Simulation summary

r2SCAN predicts that La5Ni2Zn (I4/mcm) has a 3d orbital population per Zn atom (occupied states) of 9.9 and a band center ε_3d − EF of occupied Zn states of -7.03 eV.